1. B2AsP (space group P-4m2): RPA@r2SCAN mixing energy relative to BP and BAs in the F-43m structure 19.48 meV/atom
2. B4AsP3 (space group P-43m): RPA@r2SCAN mixing energy relative to BP and BAs in the F-43m structure 17.29 meV/atom